Within r2SCAN, BeHgZn₃Te₅ [#44] is found to have a mh* (harmonic average over directions) of 0.235 m₀.